Calculated properties

Task: estimate the r2SCAN linear response, mean field result for TcBa2O4 (space group No. 139).
Answer: mean-field Néel temperature by linear response 900 K

Q: What does r²SCAN give for Fe3ZnO6 (space group No. 146)?
A: The magnetic moment is 0.10 μB/atom.